Computed values

PET-MAD-S 1.6+D3(BJ) (machine-learned potential) predicts that AlPS4 (I222) has a total-energy difference E − E_P-42c of 8.08 meV/atom.